Simulation summary

| formula | space group | case | functional | average nearest-neighbor distance [Å] | minimum first-shell distance around Au [Å] | longest Au bond length in the first coordination shell [Å] |
|---|---|---|---|---|---|---|
| trigonal AuCuSn2 | P-3m1 | biaxially strained by +3% in the (0001) plane, cell otherwise fixed | GGA-PBEsol | 2.695 | 2.608 | 2.893 |